Computed values

We ran G0W0 from r2SCAN on Sc₂Zr₃O₉ (C2/m, No. 12) and found that its theoretical electronic energy gap Eg in the G0W0 approximation is 4.07 eV.